DFT results

Q: What does r2SCAN meta-GGA give for TlZrF5 (space group P21/c)?
A: The ρ is 6.18 g cm⁻³, the decomposition energy ΔEd (compound minus competing phases) is -18 meV/atom and the E_coh per atom is 5.23 eV atom⁻¹.
As measured, TlZrF5 (P21/c) has a density of 6.12 g/cm³ (single crystal).

Task: estimate the r2SCAN meta-GGA result for LiCo2BS4 (space group I-4).
Answer: ρ 2.65 g cm⁻³, decomposition energy ΔEd (compound minus competing phases) 172 meV/atom and E_coh per atom 4.17 eV atom⁻¹

Q: What does r2SCAN meta-GGA give for HoAu2Si2 (space group I4/mmm)?
A: The ρ is 11.23 g cm⁻³, the decomposition energy ΔEd (compound minus competing phases) is 11 meV/atom and the Fermi-level density of states is 0.23 per eV per atom.

Q: What does r2SCAN+U give for LiTiVO4 (space group Pmn21)?
A: The ρ is 3.96 g cm⁻³ and the decomposition energy ΔEd (compound minus competing phases) is 23 meV/atom.

Q: What does r2SCAN meta-GGA give for SrNi3O6 (space group C2/m)?
A: The ρ is 4.91 g cm⁻³ and the E_coh per atom is 4.79 eV atom⁻¹.

Q: What does r2SCAN meta-GGA give for BaB2O4 (space group C2/c)?
A: The ρ is 3.76 g cm⁻³, the decomposition energy ΔEd (compound minus competing phases) is 13 meV/atom and the E_coh per atom is 6.56 eV atom⁻¹.
Measurements on BaB2O4 (β, R3c) find a density of 3.84 g/cm³ (single crystal).

Task: estimate the r2SCAN meta-GGA result for SmGa4 (space group I4/mmm).
Answer: ρ 7.25 g cm⁻³, decomposition energy ΔEd (compound minus competing phases) 71 meV/atom and Fermi-level density of states 0.28 per eV per atom

Task: estimate the r2SCAN meta-GGA result for SrZn2 (space group P4/nmm).
Answer: ρ 4.89 g cm⁻³, decomposition energy ΔEd (compound minus competing phases) 21 meV/atom, E_coh per atom 1.80 eV atom⁻¹ and Fermi-level density of states 0.66 per eV per atom

Q: What does r2SCAN meta-GGA give for NaMo2O4 (space group C2/m)?
A: The ρ is 5.61 g cm⁻³, the decomposition energy ΔEd (compound minus competing phases) is -14 meV/atom, the E_coh per atom is 5.43 eV atom⁻¹ and the Fermi-level density of states is 0.08 per eV per atom.

Q: What does r2SCAN+U give for Sr2Co2O5 (space group Pm)?
A: The ρ is 5.20 g cm⁻³, the decomposition energy ΔEd (compound minus competing phases) is 25 meV/atom and the Fermi-level density of states is 0.07 per eV per atom.

Task: estimate the r2SCAN+U result for CsCrZrF7 (space group Amm2).
Answer: ρ 4.19 g cm⁻³

Q: What does r2SCAN+D4 give for BPH3F5 (space group P21/m)?
A: The ρ is 2.18 g cm⁻³.

Task: estimate the r2SCAN meta-GGA result for Y2WMoN6 (space group Pc).
Answer: ρ 7.43 g cm⁻³ and E_coh per atom 6.19 eV atom⁻¹

Task: estimate the r2SCAN+rVV10 result for klebelsbergite (Sb4O4(SO4)(OH)2).
Answer: ρ 4.73 g cm⁻³, decomposition energy ΔEd (compound minus competing phases) 6 meV/atom and E_coh per atom 4.20 eV atom⁻¹
Experimentally, Sb4O4(SO4)(OH)2 (Pca21) has a density of 4.62 g/cm³ (klebelsbergite).

Task: estimate the r2SCAN meta-GGA result for V2Be3Si (space group R-3m).
Answer: ρ 4.28 g cm⁻³, E_coh per atom 4.69 eV atom⁻¹ and Fermi-level density of states 0.10 per eV per atom

Task: estimate the r2SCAN+U result for Ra2CoPoO6 (space group Fm-3m).
Answer: ρ 9.08 g cm⁻³, decomposition energy ΔEd (compound minus competing phases) 23 meV/atom and Fermi-level density of states 0.02 per eV per atom

Q: What does r2SCAN meta-GGA give for ScRuPdAl (space group F-43m)?
A: The ρ is 7.67 g cm⁻³, the decomposition energy ΔEd (compound minus competing phases) is -31 meV/atom, the E_coh per atom is 5.36 eV atom⁻¹ and the Fermi-level density of states is 0.18 per eV per atom.

Task: estimate the r2SCAN+U result for He2CoFeF6 (space group P2/m).
Answer: ρ 3.48 g cm⁻³ and decomposition energy ΔEd (compound minus competing phases) 24 meV/atom

Q: What does r2SCAN meta-GGA give for VFe2Ru (space group P4mm)?
A: The ρ is 8.66 g cm⁻³, the decomposition energy ΔEd (compound minus competing phases) is 8 meV/atom, the E_coh per atom is 5.24 eV atom⁻¹ and the Fermi-level density of states is 0.38 per eV per atom.

Q: What does r2SCAN+U give for SrCaFeNbO6 (space group F-43m)?
A: The ρ is 5.00 g cm⁻³ and the decomposition energy ΔEd (compound minus competing phases) is 58 meV/atom.

Task: estimate the r2SCAN meta-GGA result for Ho6RhAu2 (space group P-62m).
Answer: ρ 10.95 g cm⁻³ and Fermi-level density of states 0.928 per eV per atom

Task: estimate the r2SCAN meta-GGA result for LiPtAu2O4 (space group P2/m).
Answer: ρ 11.21 g cm⁻³, decomposition energy ΔEd (compound minus competing phases) 4 meV/atom and Fermi-level density of states 0.45 per eV per atom

Task: estimate the r2SCAN+rVV10 result for ThMn6Sn6 (space group P6/mmm).
Answer: ρ 8.22 g cm⁻³, decomposition energy ΔEd (compound minus competing phases) 10 meV/atom, E_coh per atom 3.89 eV atom⁻¹ and Fermi-level density of states 0.67 per eV per atom

Task: estimate the r2SCAN meta-GGA result for Ag4Al2Si3O10 (space group Pmm2).
Answer: ρ 3.69 g cm⁻³, decomposition energy ΔEd (compound minus competing phases) 145 meV/atom and E_coh per atom 5.42 eV atom⁻¹